Calculated properties

r2SCAN gives triclinic nickel(II) metavanadate a distance of the first peak above the first inflection of 1.7 eV.
r2SCAN predicts that Hf2ON (R-3m) (element: N, hole: whole) has a distance of the first peak above the first inflection of 1.7 eV.
r2SCAN predicts that Br₂FLa₂N (Ibam, No. 72) has a distance of the first peak above the first inflection of 3.2 eV.
r2SCAN predicts that FLi₂N₂Ta (P-3m1, No. 164) (element: N, hole: whole) has a distance of the first peak above the first inflection of 0.8 eV.
r2SCAN predicts that BaNiO₅Y₂ (Immm, No. 71) has a distance of the first peak above the first inflection of 4.5 eV.
r2SCAN gives Cu3Mo2O9 (P-1) a distance of the first peak above the first inflection of 0.5 eV.